Simulation summary

When Pt5SiSb (P4/mmm) is calculated with r²SCAN, the ΔEf is -0.44 eV atom⁻¹.